Computed values

- GaSc$_5$N$_6$ in P2/m, monoclinic: MACE-MPA-0 (machine-learned potential) volume per atom 11 Å³ per atom
- CdIn$_2$F$_4$ in I4/mmm, tetragonal: rVV10 volume per atom 17 Å³ per atom
- Sc$_3$Na$_2$RbSe$_6$ in Cm, monoclinic: DFT (PBEsol) volume per atom 24 Å³ per atom
- ordered Mo$_{0.5}$W$_{0.5}$Ge$_2$ in Cmmm, orthorhombic: hybrid DFT (HSE06) volume per atom 15 Å³ per atom
- HgTeS$_2$ in C2/m, monoclinic: rVV10 volume per atom 26 Å³ per atom
- B$_4$NP$_2$As in Pmm2, orthorhombic: DFT (PBEsol) volume per atom 11 Å³ per atom
- Hf2TeSe5 in Pm: BEEF-vdW volume per atom 27 Å³ per atom
- Pb$_2$PtCaO$_6$ in Cmmm, orthorhombic, uniaxial strain ε = +4.5% along [100]: DFT (r2SCAN) volume per atom 14 Å³ per atom
- TaPt6Sn in P4/mmm: hybrid DFT (HSE06) volume per atom 16 Å³ per atom
- Au$_4$MnHf in P4/mmm, tetragonal: MS-B86bl volume per atom 17 Å³ per atom
- PdNa$_2$H$_6$ in Fm$\bar{3}$m, cubic: PET-MAD-S 1.6 (machine-learned potential) volume per atom 11 Å³ per atom
- Au$_4$V$_3$Nb$_5$ in P1, triclinic: SevenNet-l3i5 (machine-learned potential) (remark: doubtful: it relaxed to a cell whose proportions differ from the given one's by over 8%) volume per atom 17 Å³ per atom